Simulation summary

HISS gives a Si dangling bond (backed by three Si, a centre of the Pb family) near the interface of SiO2 on Si(001) (model 3) (0.9 Å into the Si from interface 1, total charge 0, reaction: Si-H + H′2 → Si-H′ + HH′) (remark: one path at one site in one model; the same calculation in HSE06 missed its lab check) a forward barrier of 2.79 eV, a reverse barrier of 2.66 eV and a reaction energy (final less initial state) of 0.12 eV.